{"formula": "monoclinic HfO2", "sg": "P21/c", "case": "Zr on Hf's site next to interstitial N, charge +2, spin 1/2, about C1 symmetry, nucleus: O with 1 N at 1.35 Å and 3 Hf at 2.21 to 2.43 Å, 1.35 Å from the atom with the most spin", "xc": "PBEsol on HSE06 geometries", "isotropic ¹⁷O hyperfine coupling a [MHz]": -7.49, "axial ¹⁷O hyperfine coupling b (A∥ = a + 2b) [MHz]": -26.3, "quadrupole coupling eQVzz/h of ¹⁷O [MHz]": -10.6, "net spin on the atom (in its Voronoi cell) [electrons]": 0.149}
{"formula": "quartz (silica)", "sg": "P3₂21", "case": "nearest-neighbor Ge_Si–B_Si pair, total spin moment of 1 μB in the -2 charge state and 0 μB in the -3 charge state, with a metastable structure in the -3 charge state", "xc": "hybrid DFT (HSE06)", "remark": "one charge is never the lowest (negative U); the pair isn't bound at some charges; an unsure charge correction; such values missed their lab check", "relaxation energy (charge -2, from the geometry of charge -3) [eV]": 1.92, "relaxation energy (charge -3, from the geometry of charge -2) [eV]": 2.40}
{"formula": "Pt(CH₃)₂(CO)₂* → Pt(CH₃)(CO)₂* + CH₃* on Pt(111)", "xc": "rev-vdW-DF2", "Pt-C distance in the transition state (breaking bond) [Å]": 2.30, "magnitude of the transition state's imaginary frequency (rigid slab) [cm-1]": 287, "net Bader charge on the adsorbate in the transition state [e]": -0.05, "zero-point correction to the forward barrier [eV]": -0.08}
{"formula": "hydrogen-terminated Si₀.₅Ge₀.₅ (100) in the 2×1 reconstruction with singly capped dimer atoms", "case": "recoil ejection of H from the surface, H recoil at polar 25° from the outward normal, random open azimuth, H outermost with 1 H-Ge bond to the surface, 1.22 nm² slab cell, 0 K", "xc": "DFT (r2SCAN)", "remark": "on a coarse k-mesh that may miss the band edges", "calculated band gap of the slab (before the kick) [eV]": 1.71}